Formula; Case; Theory; Remark; A_iso(¹⁷⁷Hf) [MHz]; ¹⁷⁷Hf anisotropic hyperfine parameter b (A∥ = a + 2b) [MHz]
monoclinic HfO2; cobalt interstitial, charge +1, spin 1, about Ci symmetry, nucleus: Hf with 7 O at 2.03 to 2.27 Å, 4.7 Å from the atom with the most spin, mean of 2 alike; DD-PBE0 on HSE06 geometries; "hardly checked against measurements for such a metal; the isotropic part lacks core polarization"; 1.30; 0.17